{"compound": "Mg2ZnAs2", "space_group": "P3m1", "method": "r²SCAN", "electronic permittivity by r2SCAN": 10.82}